Q: What does RPBE give for a near-interface Si dangling-bond defect backed by one Si and two O in SiO2 on Si(110) (1.4 Å into the amorphous SiO2 from interface 1, total charge 0, reaction: Si-H + NH3 → Si-NH2 + H2) (remark: one path at one site in one model; an end point may not be fully relaxed; the path dips below its start; not checked against measurements)?
A: The energy of reaction (final minus initial state) is -1.28 eV.